First-principles data

Calculations on normal spinel Mg2SnO4 [Fd-3m] with r2SCAN+D3(BJ)-ATM yield an atomic volume of 11 A^3/atom.